Calculated properties

| Crystal | System | Method | Remark | zX,mid − (zM1 + zM2)/2 at s = 0.34 Å [Å] | zX,mid − (zM1 + zM2)/2 at s = 0.68 Å [Å] | zX,mid − (zM1 + zM2)/2 at s = 1.13 Å [Å] | zX,mid − (zM1 + zM2)/2 at s = 1.48 Å [Å] | zX,mid − (zM1 + zM2)/2 at s = 1.85 Å [Å] | zX,mid − (zM1 + zM2)/2 at s = 2.25 Å [Å] |
|---|---|---|---|---|---|---|---|---|---|
| an α-In2Se3-type monolayer of AlInS3 (S-Al-S-In-S from the bottom) | the polar form is the one with its fourfold metal below, uniform polarization reversal at fixed lattice, starting with the fourfold metal below and sixfold above, s is the path length over all atoms | r²SCAN+rVV10 | not checked against measurements | 0.23 | 0.20 | 0.15 | 0.09 | 0.01 | -0.08 |